DFT results

## Sr2MgMn2P2O2 [R-3m, #166]
r2SCAN results
cell volume per atom: 20.3 Å³/atom

## Na3AgFe2O6 [P-3m1, #164]
r²SCAN+U results
enthalpy of formation: -1.43 eV/atom

## cubic perovskite RbTaO3
r²SCANh results
net spin moment: 0.00 μB/atom

## CsNaTl2W2O8 [P-3m1, #164]
HSE06 results
cell volume per atom: 19.5 Å³/atom

## NaLi2NbO4 [Pmn21, #31]
r2SCAN results
density: 3.23 g/cm³
E_compound − E_competing phases: 33 meV/atom
cohesive energy per atom: 5.28 eV/atom

## Cs2IrO4 [P42/mnm]
a learned potential, which relaxed it where DFT didn't results
MLIP equilibrium volume V_0: 24.92 Å³/atom
ΔE_f (MLIP-only relaxation): -1.086 eV/atom
ΔE_hull from MLFF-only structural relaxation: 123 meV/atom

## CuSeO4 [P21/m, #11]
r²SCAN+rVV10 results
enthalpy of formation: -0.73 eV/atom
expt.: CuSeO4 (phase not stated): formation enthalpy -114.36 kcal/mol (298 K)

## FeF3 [Fd-3m, #227]
PBE+U results
site magnetic moment (max.): 4.02 μB
saturation magnetic polarisation J_s: 0.00 T
energetic preference for ferromagnetism over the lowest-lying alternative ordering: -97 meV per magnetic atom
expt.: ordered moment 3.32 μB (pyrochlore, for Fe, neutron diffraction); FeF3 (R-3c): saturation magnetisation 0.004 T (300 K, weak net moment of antiferromagnet)

## β-Cr2N
PBE results
K_0: 203 GPa
expt.: bulk modulus 275 GPa

## Sb2As2Te3 [R-3m, #166]
r²SCAN+rVV10 results
density: 6.62 g/cm³
cohesive energy per atom: 2.70 eV/atom
density of states at the Fermi level: 0.157 per eV per atom

## KBaAs [P63/mmc]
r2SCAN results
density: 4.16 g/cm³
E_compound − E_competing phases: -43 meV/atom
cohesive energy per atom: 2.91 eV/atom

## LiMn2P2 [I4/mmm, #139]
PBEsol results
site magnetic moment (max.): 1.44 μB
saturation magnetic polarisation J_s: 0.54 T
absolute DOS spin polarization at E_F: 10 %
energetic preference for ferromagnetism over the lowest-lying alternative ordering: 13 meV per magnetic atom

## KAl(SO4)2 [P-3, #147]
GW (G0W0@r²SCAN) results
calculated bandgap: 9.92 eV

## HfMoGe [Pnma, #62], NM calculation
r2SCAN results
cell volume per atom: 17.1 Å³/atom

## Ho4Ni3Bi4 [P-43m]
PBE results
cell volume per atom: 24.3 Å³/atom

## LaTiO3 [R-3c, #167]
r2SCAN results
energetic preference for ferromagnetism over the lowest-lying alternative ordering: 7 meV per magnetic atom

## TiSbI3Br4 [P63mc]
r²SCAN+D4 results
enthalpy of formation: -0.90 eV/atom

## TaW2B3 [Cmcm, #63], NM calculation
PBE results
density: 14.96 g/cm³
cohesive energy per atom: 7.80 eV/atom
density of states at the Fermi level: 0.35 per eV per atom

## Pd2AuBi [Fm-3m]
r2SCAN results
K_0: 133 GPa

## LiHo(CN2)2 [Pnnm]
r²SCAN+rVV10 results
remark: 4f moments left out
net spin moment: 0.00 μB/atom

## MnZnSb [R3m, #160]
r2SCAN results
cell volume per atom: 20.4 Å³/atom

## Li2ZnO2 [P3221]
HSE06 results
calculated direct band gap: 4.40 eV

## Gd2LuPt2 [P4/mbm, #127]
r2SCAN results
enthalpy of formation: -1.08 eV/atom

## MgMn2S3 [P63/mcm, #193]
r2SCAN results
calculated direct band gap: 2.12 eV